Formula; Space group; System; Functional; Remark; Result
Al2Ni; I4/mmm; -; LDA; -; density of states within about 0.2 eV of the Fermi energy 0.394 states/eV per atom
La2TeH4; R-3m; phosphorus-for-tellurium substitution (P_Te), 14.3% P-doped; HSE06; -; "total spin moment ms of the cell 1 μ_B; highest spin magnetic moment among all atomic sites 0.298 μ_B"
AlGa3As2Sb2(010) slab; Cm; t_film = 4.2 Å; HSE06; -; calculated band gap 2.06 eV
InSb3STe5; Cm; -; HSE06+D3; -; average volume per atom 30.9 Å3/atom
LiC2HO2; P-1; sulfur-for-oxygen substitution (S_O) (site 2 of 2), substitution level 1/16; SevenNet-l3i5 (machine-learned potential); -; energy of substitution 2.91 eV
BiMnAsO5; P-1; aluminum-for-manganese substitution (Al_Mn), substitution level 1/4; r2SCAN+rVV10; doubtful: it includes the strain energy of another functional's geometry; energy of substitution -0.99 eV
Mn4NbP2(100) slab; P42/mnm; t_film = 13.4 Å; PBEsol+DMFT; -; "largest screened d-shell local moment in the paramagnetic phase 3.372 μ_B; largest instantaneous d-shell moment m_inst 3.573 μ_B"
Fe8Co; I4/mmm; -; PBEsol+DMFT; -; calculated band gap 0.00 eV
Fe18ReGe17; P-62m; -; r²SCAN; -; "density of states within about 0.4 eV of the Fermi energy 0.546 states/eV per atom; spin polarization P close to the Fermi level -11.61 %; highest spin magnetic moment among all atomic sites 2.412 μ_B"
GaBiO3; P-1; neutral missing bismuth atom (v_Bi), calculated in a cell of 30 atoms; r²SCAN; -; "calculated largest gap near EF 2.118 eV; calculated energy gap between occupied and unoccupied states 0.851 eV"
GaAlFe6Si4; P6/mmm; -; LDA; -; average volume per atom 12.7 Å3/atom
W3MoS2Se6; P-6m2; neutral Mo interstitial, 36-atom cell; HSE06; -; "calculated largest gap near EF 0.475 eV; calculated energy gap between occupied and unoccupied states 0.000 eV"
In2Ag3Au; P3m1; cadmium-for-silver substitution (Cd_Ag) (site 4 of 6), substitution level 1/24; r²SCAN; -; energy of substitution -0.08 eV
Sn3Pd4Sr2As; P-4m2; neutral tin-on-palladium antisite (Sn_Pd) (site 1 of 3), calculated in a cell of 30 atoms; r2SCAN+SOC; -; density of states within about 0.4 eV of the Fermi energy 0.453 states/eV per atom
Co2RuGeSi2; P4mm; -; PBEsol; -; "density of states within about 0.2 eV of the Fermi energy 0.639 states/eV per atom; spin polarization P close to the Fermi level -26.88 %; GH 50.40 GPa; Young's modulus E in the Hill approximation 139.9 GPa; C11 309.5 GPa; C12 201.6 GPa"
Cs3VO2S2; Imm2; -; HSE06; -; calculated band gap 3.40 eV
IrScY(10-10) slab; P-62m; t_film = 12.2 Å; r²SCAN; -; "average nearest-neighbor distance 2.722 angstrom; distance between the top and bottom atomic planes of the slab 11.07 angstrom; minimum interatomic distance 2.480 angstrom"
TlLiNa2Cl6; R3; neutral missing sodium atom (v_Na) (site 2 of 2), 40-atom simulation cell, with respect to the elemental phases; HSE06; doubtful: it includes the strain energy of another functional's geometry; E_f 5.78 eV
stannite CdCu2SiTe4; I-42m; bismuth-for-tellurium substitution (Bi_Te), substitution level 1/16; SOGGA; doubtful: it includes the strain energy of another functional's geometry; energy of substitution 1.18 eV
LaCaAsSe(11-20) slab; R3m; t_film = 8.6 Å; HISS; -; calculated Eg^dir 1.905 eV
Al2MnV; P4/mmm; rhenium-for-manganese substitution (Re_Mn), substitution level 1/8; PBEsol; -; energy of substitution 0.56 eV
AgPt2B(11-20) slab; R3m; t_film = 9.1 Å; HISS; doubtful: it includes the strain energy of another functional's geometry; surface formation energy 1.44 J/m^2
Cr8Mo(101) slab; I4/mmm; t_film = 5.4 Å; HSE06; doubtful: it includes the strain energy of another functional's geometry; surface formation energy 3.95 J/m^2
HfYN2(11-20) slab; R-3m; t_film = 9.8 Å; optB88-vdW; doubtful: it includes the strain energy of another functional's geometry; surface formation energy 2.75 J/m^2
Cd3Mg2STe4; Imm2; -; GW (G0W0 from PBEsol); -; calculated band gap 1.68 eV
Pd2Y3Si3; P21/m; hafnium-for-yttrium substitution (Hf_Y) (15-fold site), substitution level 1/12; BEEF-vdW; -; density of states within about 0.4 eV of the Fermi energy 0.499 states/eV per atom
TlCs2Sb; Imm2; -; r²SCAN; -; mh* (harmonic average over directions) 1.010 m₀
Al4Ni2ScCa(010) slab; Amm2; t_film = 4.0 Å; PBEsol+DMFT; -; "largest screened d-shell local moment in the paramagnetic phase 0.061 μ_B; largest instantaneous d-shell moment m_inst 0.947 μ_B; quasiparticle mass renormalization 1.077"
Ti2Pt2S3Se5; Pm; As substituting for S (site 3 of 3), 1 in 6; GFN1-xTB (tight binding); -; density of states within about 0.4 eV of the Fermi energy 1.148 states/eV per atom
Ge3Sb2SeTe5; Cm; -; r2SCAN+rVV10; -; "unit-cell edge length a 7.189 angstrom; unit-cell edge length b 4.153 angstrom; unit-cell parameter c 21.28 angstrom"
Tl2Cu2GeTe4; Fmm2; (110) surface, 16.5 Å film; MACE-MPA-0 (machine-learned potential); -; surface formation energy 0.08 J/m^2
LiLa2FeO6; R-3; Au substituting for Fe, 1 in 4; r2SCAN+rVV10; not the ground state; energy of substitution 5.11 eV